Calculated properties

reaction Mo(N(CH3)2)4* + H* → Mo(N(CH3)2)3* + HN(CH3)2* on Mo(110) precovered with 4.6 H per nm², simulation cell of 1.75 nm² in the surface plane | harmonic transition-state theory on r2SCAN+rVV10//rev-vdW-DF2 (remark: the same calculation in rev-vdW-DF2 missed its lab check on clean surfaces' barriers; may be too fast, as any rise to the separated fragments isn't counted) | log10 of the forward rate constant in s⁻¹ at 200 °C, per site at unit coverages -1.5 | log10 of the forward rate constant in s⁻¹ at 300 °C, per site at unit coverages 1.1 | log10 of the forward rate constant in s⁻¹ at 400 °C, per site at unit coverages 2.8
decomposition of adsorbed CCHC(O)CHC to adsorbed CCHCO and adsorbed CHC on the Ru(0001) surface | harmonic transition-state theory on RPBE//rev-vdW-DF2 | log₁₀ of the forward rate constant kf (s⁻¹) at 200 °C 1.7 | log₁₀ of the forward rate constant kf (s⁻¹) at 300 °C 3.8 | log₁₀ of the forward rate constant kf (s⁻¹) at 400 °C 5.2 | log10 of the reverse reaction rate per site in s⁻¹ at unit coverages and 300 °C 3.6
the reaction CH2CCCHCHC* → CHCCCHCHC* + H* on Rh(211) | harmonic transition-state theory on r2SCAN+rVV10//rev-vdW-DF2 (remark: the same calculation in rev-vdW-DF2 missed its lab check on barriers; the slab's lower magnetic state isn't used) | log₁₀ of the forward rate constant kf (s⁻¹) at 200 °C 7.6 | log₁₀ of the forward rate constant kf (s⁻¹) at 300 °C 8.6 | log₁₀ of the forward rate constant kf (s⁻¹) at 400 °C 9.3 | log10 of the reverse reaction rate per site in s⁻¹ at unit coverages and 300 °C 6.1
bond-breaking step that turns adsorbed CH3NHCHCH into adsorbed CH3NCHCH plus hydrogen adatom on Co/Si-terminated CoSi(100) | harmonic transition-state theory on r2SCAN+rVV10//rev-vdW-DF2 (remark: the same calculation in rev-vdW-DF2 missed its lab check on barriers; the slab's lower magnetic state isn't used) | log₁₀ of the forward rate constant kf (s⁻¹) at 200 °C 6.2 | log₁₀ of the forward rate constant kf (s⁻¹) at 300 °C 7.3 | log₁₀ of the forward rate constant kf (s⁻¹) at 400 °C 8.1 | log10 of the reverse reaction rate per site in s⁻¹ at unit coverages and 300 °C 6.7
the reaction Co(CO)4* → Co(CO)3* + CO* on Si-terminated CoSi2(111) precovered with 16.1 Si per nm², 1.12 nm² cell | harmonic transition-state theory on RPBE//rev-vdW-DF2 (remark: the barrier may be too high, as the path starts above the reactants' lowest state) | log₁₀ of the forward rate constant kf (s⁻¹) at 200 °C 4.9 | log₁₀ of the forward rate constant kf (s⁻¹) at 300 °C 6.3 | log₁₀ of the forward rate constant kf (s⁻¹) at 400 °C 7.2 | log10 of the reverse reaction rate per site in s⁻¹ at unit coverages and 300 °C 12.2 | log₁₀ of the surface reaction probability per collision from the gas phase at 300 °C -7.8
dissociation of adsorbed NH2 into NH* and H* on Si-terminated NbSi2(10-12) | harmonic transition-state theory on RPBE//rev-vdW-DF2 (remark: the surface itself rearranges) | log₁₀ of the forward rate constant kf (s⁻¹) at 200 °C -0.7 | log₁₀ of the forward rate constant kf (s⁻¹) at 300 °C 1.7 | log₁₀ of the forward rate constant kf (s⁻¹) at 400 °C 3.4 | log10 of the reverse reaction rate per site in s⁻¹ at unit coverages and 300 °C 0.4
dissociation of adsorbed O2 into 2 O adatoms on the Si-terminated Mo3Si(110) surface | harmonic transition-state theory on optB88-vdW//rev-vdW-DF2 (remark: the same calculation in rev-vdW-DF2 missed its lab check on barriers; it probably has a faster way to split) | log₁₀ of the forward rate constant kf (s⁻¹) at 200 °C 13.0 | log₁₀ of the forward rate constant kf (s⁻¹) at 300 °C 13.1 | log₁₀ of the forward rate constant kf (s⁻¹) at 400 °C 13.1 | log₁₀ of the surface reaction probability per collision from the gas phase at 300 °C 0.0
the reaction CH3C(CH2)N* → CH3C(CH)N* + H* on Ni(111) | harmonic transition-state theory on optB88-vdW//rev-vdW-DF2 (remark: the same calculation in rev-vdW-DF2 missed its lab check on barriers) | log₁₀ of the forward rate constant kf (s⁻¹) at 200 °C 7.7 | log₁₀ of the forward rate constant kf (s⁻¹) at 300 °C 8.7 | log₁₀ of the forward rate constant kf (s⁻¹) at 400 °C 9.4 | log10 of the reverse reaction rate per site in s⁻¹ at unit coverages and 300 °C 8.2
decomposition of adsorbed CHCHC to adsorbed CHC and adsorbed CH on the Co(0001) surface | harmonic transition-state theory on rev-vdW-DF2 (remark: this method missed its lab check on barriers; the barrier may be too low, as DFT didn't follow the whole path) | log₁₀ of the forward rate constant kf (s⁻¹) at 200 °C 4.9 | log₁₀ of the forward rate constant kf (s⁻¹) at 300 °C 6.4 | log₁₀ of the forward rate constant kf (s⁻¹) at 400 °C 7.4 | log10 of the reverse reaction rate per site in s⁻¹ at unit coverages and 300 °C 4.9
conversion of the ring species cyclo[CCCHCHCHCH]* to cyclo[CCCCHCHCH]* with release of H* onto Ir(111) | harmonic transition-state theory on RPBE//rev-vdW-DF2 | log₁₀ of the forward rate constant kf (s⁻¹) at 200 °C 0.4 | log₁₀ of the forward rate constant kf (s⁻¹) at 300 °C 2.6 | log₁₀ of the forward rate constant kf (s⁻¹) at 400 °C 4.1 | log10 of the reverse reaction rate per site in s⁻¹ at unit coverages and 300 °C 8.6
dissociation of adsorbed CH2NH into CH2N* and H* on Al-terminated Al3Ta(110) | harmonic transition-state theory on rev-vdW-DF2 (remark: this method missed its lab check on barriers) | log₁₀ of the forward rate constant kf (s⁻¹) at 200 °C 1.5 | log₁₀ of the forward rate constant kf (s⁻¹) at 300 °C 3.6 | log₁₀ of the forward rate constant kf (s⁻¹) at 400 °C 5.1 | log10 of the reverse reaction rate per site in s⁻¹ at unit coverages and 300 °C 3.7 | log₁₀ of the surface reaction probability per collision from the gas phase at 300 °C -1.0
protonation of adsorbed acac by NH3* to form Hacac* and NH2* on Pt(111), Hacac: acetylacetone (enol), acac: acetylacetonate | harmonic transition-state theory on rev-vdW-DF2 (remark: this method missed its lab check on barriers; the barrier may be too low, as DFT didn't follow the whole path) | log10 of the forward rate constant in s⁻¹ at 200 °C, per site at unit coverages 2.6 | log10 of the forward rate constant in s⁻¹ at 300 °C, per site at unit coverages 4.3 | log10 of the forward rate constant in s⁻¹ at 400 °C, per site at unit coverages 5.5 | log10 of the reverse reaction rate per site in s⁻¹ at unit coverages and 300 °C 8.1
the reaction CH3CH2CHC* → CH3CHCHC* + H* on Si-terminated tetragonal WSi2(112) | harmonic transition-state theory on optB88-vdW//rev-vdW-DF2 (remark: the same calculation in rev-vdW-DF2 missed its lab check on barriers) | log₁₀ of the forward rate constant kf (s⁻¹) at 200 °C 9.2 | log₁₀ of the forward rate constant kf (s⁻¹) at 300 °C 9.9 | log₁₀ of the forward rate constant kf (s⁻¹) at 400 °C 10.4 | log10 of the reverse reaction rate per site in s⁻¹ at unit coverages and 300 °C 3.8
the reaction Ti(N(CH3)2)4* → Ti(N(CH3)2)3* + N(CH3)2* on Al-terminated γ-TiAl(110) | harmonic transition-state theory on r2SCAN+rVV10//rev-vdW-DF2 (remark: the same calculation in rev-vdW-DF2 missed its lab check on barriers; the slab's lower magnetic state isn't used) | log₁₀ of the forward rate constant kf (s⁻¹) at 200 °C 10.9 | log₁₀ of the forward rate constant kf (s⁻¹) at 300 °C 11.1 | log₁₀ of the forward rate constant kf (s⁻¹) at 400 °C 11.2 | log10 of the reverse reaction rate per site in s⁻¹ at unit coverages and 300 °C -0.5 | log₁₀ of the surface reaction probability per collision from the gas phase at 300 °C 0.0
the reaction SiCl3F* → SiCl3* + F* on Si-terminated PtSi(011) (axes b < a < c) | harmonic transition-state theory on r2SCAN+rVV10//rev-vdW-DF2 (remark: the same calculation in rev-vdW-DF2 missed its lab check on barriers) | log₁₀ of the forward rate constant kf (s⁻¹) at 200 °C 2.1 | log₁₀ of the forward rate constant kf (s⁻¹) at 300 °C 3.9 | log₁₀ of the forward rate constant kf (s⁻¹) at 400 °C 5.2 | log10 of the reverse reaction rate per site in s⁻¹ at unit coverages and 300 °C -8.9 | log₁₀ of the surface reaction probability per collision from the gas phase at 300 °C -8.8
reaction Ti(N(CH3)2)2Cl2* + SiCl3* → Ti(N(CH3)2)2Cl* + SiCl4* on Si-terminated C54-TiSi2(111) | harmonic transition-state theory on optB88-vdW//rev-vdW-DF2 (remark: the same calculation in rev-vdW-DF2 missed its lab check on barriers; further bonds break past the saddle) | log10 of the forward rate constant in s⁻¹ at 200 °C, per site at unit coverages -2.9 | log10 of the forward rate constant in s⁻¹ at 300 °C, per site at unit coverages 0.0 | log10 of the forward rate constant in s⁻¹ at 400 °C, per site at unit coverages 2.1 | log10 of the reverse reaction rate per site in s⁻¹ at unit coverages and 300 °C 9.6
the reaction iPr-amd* + NH3* → HiPr-amd* + NH2* on Cu(111), HiPr-amd: N,N'-diisopropylacetamidine, iPr-amd: N,N'-diisopropylacetamidinate | harmonic transition-state theory on optB88-vdW//rev-vdW-DF2 (remark: the same calculation in rev-vdW-DF2 missed its lab check on barriers) | log10 of the forward rate constant in s⁻¹ at 200 °C, per site at unit coverages 4.2 | log10 of the forward rate constant in s⁻¹ at 300 °C, per site at unit coverages 5.4 | log10 of the forward rate constant in s⁻¹ at 400 °C, per site at unit coverages 6.3 | log10 of the reverse reaction rate per site in s⁻¹ at unit coverages and 300 °C 9.1
Al(CH3CH(CH2)CH3)F2* → AlF2* + CH3CH(CH2)CH3* over the Al/Rh-terminated RhAl (110) surface | harmonic transition-state theory on RPBE//rev-vdW-DF2 | log₁₀ of the forward rate constant kf (s⁻¹) at 200 °C 5.9 | log₁₀ of the forward rate constant kf (s⁻¹) at 300 °C 7.1 | log₁₀ of the forward rate constant kf (s⁻¹) at 400 °C 8.0 | log10 of the reverse reaction rate per site in s⁻¹ at unit coverages and 300 °C 8.1 | log₁₀ of the surface reaction probability per collision from the gas phase at 300 °C -3.0
the reaction Ni(CH3C(O)CC(CH3)O)(acac)* → Ni(acac)* + CH3C(O)CC(CH3)O* on Al/Ni-terminated NiAl(110), acac: acetylacetonate | harmonic transition-state theory on RPBE//rev-vdW-DF2 (remark: no saddle was found on the path) | log₁₀ of the forward rate constant kf (s⁻¹) at 200 °C 11.6 | log₁₀ of the forward rate constant kf (s⁻¹) at 300 °C 11.9 | log₁₀ of the forward rate constant kf (s⁻¹) at 400 °C 12.1 | log10 of the reverse reaction rate per site in s⁻¹ at unit coverages and 300 °C 7.6
reaction Ni(Cp)* + H* → Ni* + CpH* on Ni-terminated δ-Ni2Si(100) (axes b < a < c) | harmonic transition-state theory on r2SCAN+rVV10//rev-vdW-DF2 (remark: the same calculation in rev-vdW-DF2 missed its lab check on barriers; the saddle is only one stage's, and another may be higher; DFT didn't follow the whole path) | log10 of the forward rate constant in s⁻¹ at 200 °C, per site at unit coverages 6.1 | log10 of the forward rate constant in s⁻¹ at 300 °C, per site at unit coverages 7.2 | log10 of the forward rate constant in s⁻¹ at 400 °C, per site at unit coverages 8.0 | log10 of the reverse reaction rate per site in s⁻¹ at unit coverages and 300 °C 9.4
bond-breaking step that turns adsorbed CHNH2 into adsorbed CHNH plus hydrogen adatom on Al/Co-terminated CoAl(110) | harmonic transition-state theory on RPBE//rev-vdW-DF2 | log₁₀ of the forward rate constant kf (s⁻¹) at 200 °C 6.0 | log₁₀ of the forward rate constant kf (s⁻¹) at 300 °C 7.3 | log₁₀ of the forward rate constant kf (s⁻¹) at 400 °C 8.3 | log10 of the reverse reaction rate per site in s⁻¹ at unit coverages and 300 °C -1.6
SiH2I* → SiH2* + I* on the Ni/Si-terminated NiSi(010) surface (lattice parameters b < a < c) | harmonic transition-state theory on rev-vdW-DF2 (remark: this method missed its lab check on barriers) | log₁₀ of the forward rate constant kf (s⁻¹) at 200 °C 10.3 | log₁₀ of the forward rate constant kf (s⁻¹) at 300 °C 10.7 | log₁₀ of the forward rate constant kf (s⁻¹) at 400 °C 10.9 | log10 of the reverse reaction rate per site in s⁻¹ at unit coverages and 300 °C 3.4
reaction HCl* → Cl* + H* on Al-terminated θ-CuAl2(001) precovered with 5.5 Cl per nm², simulation cell of 1.46 nm² in the surface plane | harmonic transition-state theory on r2SCAN+rVV10//rev-vdW-DF2 (remark: the same calculation in rev-vdW-DF2 missed its lab check on clean surfaces' barriers; an adsorbed state may be short-lived) | log₁₀ of the forward rate constant kf (s⁻¹) at 200 °C 6.4 | log₁₀ of the forward rate constant kf (s⁻¹) at 300 °C 7.3 | log₁₀ of the forward rate constant kf (s⁻¹) at 400 °C 8.0
surface reaction Al(N(CH3)2)(acac)(ads) → Al(N(CH3)2)(ads) + acac(ads) on IrAl(110) with Al/Ir termination, acac: acetylacetonate | harmonic transition-state theory on RPBE//rev-vdW-DF2 (remark: the saddle has no imaginary mode on a rigid slab; the surface itself rearranges; a much lower path may exist; DFT didn't follow the whole path) | log₁₀ of the forward rate constant kf (s⁻¹) at 200 °C -11.2 | log₁₀ of the forward rate constant kf (s⁻¹) at 300 °C -7.2 | log₁₀ of the forward rate constant kf (s⁻¹) at 400 °C -4.4 | log10 of the reverse reaction rate per site in s⁻¹ at unit coverages and 300 °C 4.2
reaction CH* → C* + H* on Si-terminated hexagonal MoSi2(10-11) | harmonic transition-state theory on rev-vdW-DF2 (remark: this method missed its lab check on barriers) | log₁₀ of the forward rate constant kf (s⁻¹) at 200 °C -2.3 | log₁₀ of the forward rate constant kf (s⁻¹) at 300 °C 0.4 | log₁₀ of the forward rate constant kf (s⁻¹) at 400 °C 2.4 | log10 of the reverse reaction rate per site in s⁻¹ at unit coverages and 300 °C 1.1
the reaction CCCH2CH(O)O* + O* → CCCHCH(O)O* + OH* on W(110) | harmonic transition-state theory on RPBE//rev-vdW-DF2 | log10 of the forward rate constant in s⁻¹ at 200 °C, per site at unit coverages -10.3 | log10 of the forward rate constant in s⁻¹ at 300 °C, per site at unit coverages -6.2 | log10 of the forward rate constant in s⁻¹ at 400 °C, per site at unit coverages -3.4 | log10 of the reverse reaction rate per site in s⁻¹ at unit coverages and 300 °C 7.3
rearrangement of Ti(NH3)Cl3* into Ti(HCl)(NH2)Cl2* on the N/Ti termination of TiN(100) | harmonic transition-state theory on rev-vdW-DF2 (remark: this method missed its lab check on barriers; further bonds break past the saddle) | log₁₀ of the forward rate constant kf (s⁻¹) at 200 °C -4.2 | log₁₀ of the forward rate constant kf (s⁻¹) at 300 °C -1.1 | log₁₀ of the forward rate constant kf (s⁻¹) at 400 °C 1.1 | log10 of the reverse rate constant in s⁻¹ at 300 °C 9.2
reaction Mo(N(CH3)2)3(NH3)* → Mo(N(CH3)2)3* + NH3* on Mo/N-terminated β-Mo2N(001) | harmonic transition-state theory on rev-vdW-DF2 (remark: this method missed its lab check on barriers) | log₁₀ of the forward rate constant kf (s⁻¹) at 200 °C 5.3 | log₁₀ of the forward rate constant kf (s⁻¹) at 300 °C 6.7 | log₁₀ of the forward rate constant kf (s⁻¹) at 400 °C 7.7
CH2NH2_ad → CHNH2_ad + H_ad on RhSi(011) (MnP-type, Si-terminated, axes b < a < c) | harmonic transition-state theory on optB88-vdW//rev-vdW-DF2 (remark: the same calculation in rev-vdW-DF2 missed its lab check on barriers) | log₁₀ of the forward rate constant kf (s⁻¹) at 200 °C 6.4 | log₁₀ of the forward rate constant kf (s⁻¹) at 300 °C 7.7 | log₁₀ of the forward rate constant kf (s⁻¹) at 400 °C 8.6 | log10 of the reverse reaction rate per site in s⁻¹ at unit coverages and 300 °C 9.1
reaction Al(CH3CH(CH2)CH3)2(CH3)* → Al(CH3CH(CH2)CH3)(CH3)* + CH3CH(CH2)CH3* on Al-terminated Al3Ti(110) | harmonic transition-state theory on r2SCAN+rVV10//rev-vdW-DF2 (remark: the same calculation in rev-vdW-DF2 missed its lab check on barriers) | log₁₀ of the forward rate constant kf (s⁻¹) at 200 °C 9.5 | log₁₀ of the forward rate constant kf (s⁻¹) at 300 °C 10.0 | log₁₀ of the forward rate constant kf (s⁻¹) at 400 °C 10.3 | log10 of the reverse reaction rate per site in s⁻¹ at unit coverages and 300 °C 6.4 | log₁₀ of the surface reaction probability per collision from the gas phase at 300 °C -0.4
Ta(NH3)I4* decomposition to TaI4* and NH3* over the N-terminated (10-11) facet of epsilon-TaN | harmonic transition-state theory on r2SCAN+rVV10//rev-vdW-DF2 (remark: the same calculation in rev-vdW-DF2 missed its lab check on barriers) | log₁₀ of the forward rate constant kf (s⁻¹) at 200 °C 8.3 | log₁₀ of the forward rate constant kf (s⁻¹) at 300 °C 9.3 | log₁₀ of the forward rate constant kf (s⁻¹) at 400 °C 10.0 | log10 of the reverse reaction rate per site in s⁻¹ at unit coverages and 300 °C 3.2
reaction ScCl2* + H* → ScCl* + HCl* on the Al/Sc-terminated Al3Sc(111) surface | harmonic transition-state theory on rev-vdW-DF2 (remark: this method missed its lab check on barriers; only an estimate, as no saddle converged) | log10 of the forward rate constant in s⁻¹ at 200 °C, per site at unit coverages -15.6 | log10 of the forward rate constant in s⁻¹ at 300 °C, per site at unit coverages -10.3 | log10 of the forward rate constant in s⁻¹ at 400 °C, per site at unit coverages -6.5 | log10 of the reverse reaction rate per site in s⁻¹ at unit coverages and 300 °C 11.4